Computed values

With SCAN, we obtain for Cu2RuSc3 [P4/mmm, tetragonal] (remark: doubtful: it includes the strain energy of another functional's geometry) an energy of formation of -0.5 eV per atom.